Simulation summary

Task: estimate the LDA result for rhombohedral KB2SbO6 (space group R-3) (remark: doubtful: it includes the strain energy of another functional's geometry).
Answer: energy of formation -2.34 eV per atom